DFT results

orthorhombic InLa₃Te₂ (space group Immm), (103)-oriented surface, InLa3Te2 termination above InLa3Te2
functional: r²SCAN+rVV10
scalar surface stress ½ Tr f (positive if tensile): 0.8 N/m

tetragonal Al₂FeMn (space group I4/mmm), (112)-oriented surface, Al2FeMn termination above Al2FeMn
functional: r2SCAN meta-GGA
scalar surface stress ½ Tr f (positive if tensile): 1.3 N/m

tetragonal B₄Ir₄Tb (space group P4₂/n), (100)-oriented surface, half a plane of Tb termination above Ir
functional: r2SCAN meta-GGA
scalar surface stress ½ Tr f (positive if tensile): -0.2 N/m

rammelsbergite (NiAs2) (space group Pnnm), (100) surface, ending in As over Ni
functional: r2SCAN meta-GGA
scalar surface stress ½ Tr f (positive if tensile): 0.2 N/m

rhombohedral S₂TlTm (space group R3̄m), (101̄4)-oriented surface, S termination above TlTm
functional: r²SCAN+rVV10
remark: 4f levels left out
scalar surface stress ½ Tr f (positive if tensile): 0.5 N/m

orthorhombic Ge₄SSe₃ (space group Pmn2₁), (110)-oriented surface, Se termination above Ge
functional: r2SCAN meta-GGA
scalar surface stress ½ Tr f (positive if tensile): 0.4 N/m

clausthalite (lead(II) selenide), (111)-oriented surface, half a plane of Pb termination above Se
functional: r²SCAN+rVV10
scalar surface stress ½ Tr f (positive if tensile): 0.3 N/m

alpha-NaFeO2-type BiKSe₂, (101̄4)-oriented surface, Se termination above KBi
functional: r²SCAN+rVV10
scalar surface stress ½ Tr f (positive if tensile): 0.2 N/m